When a Ga atom (with a share of the trapped electrons; neighbours O at 1.90, 1.92 and 1.94 Å; nearest metal Zn at 2.59 Å; 3.98 Å from the defect) at an O vacancy holding one H (charge -1; as H on metal; the missing O was bonded to 1 In, 2 Ga and 1 Zn; nearest metals Ga at 1.8 Å, Ga at 2.1 Å, In at 2.3 Å, Zn at 2.4 Å and In at 3.7 Å) in non-crystalline InGaZnO4 is calculated with LAK ΔSCF on r2SCAN geometries (remark: not checked against measurements; a learned potential made the glass; metals trap two of the electrons, and in HSE06 such forms are almost never as stable as charge +1; without the cell's charged background, about 0.2 eV higher per unit of positive charge), the core-level Ga 2p binding-energy shift (relative to its element's mean in the defect-free film) is -0.52 eV.